With r2SCAN meta-GGA, we obtain for slip by 1/6[11-2] on (111) in rhodium metal (Fm-3m, no. 225) (normal strain of +3% across the plane (positive = tensile), σ⊥ held at the resulting value and its work included) (remark: not checked against measurements) an unstable stacking fault energy γ_usf with relaxation only normal to the slip plane of 400 mJ/m², a u_max/u_slip on the γ-line, with relaxation only perpendicular to the slip plane of 0.57, a theoretical shear strength from the maximum slope of the γ-surface slip path, with relaxation only perpendicular to the slip plane of 7.31 GPa and a generalized stacking fault energy (GSFE) at the end of the slip path, relaxed only normal to the fault plane of 229 mJ/m².
With PBEsol on r²SCAN geometries, we obtain for slip by 1/3[-1100] on (0001) in silicon carbide (P6₃mc, no. 186) (4H crystal, shear across the narrowly spaced glide-set layers, in-plane lattice shortened biaxially by 2%) (remark: not checked against measurements) an unstable stacking fault energy γ_usf with relaxation only normal to the slip plane of 3301 mJ/m² and a generalized stacking fault energy (GSFE) at the end of the slip path, relaxed only normal to the fault plane of 20.7 mJ/m².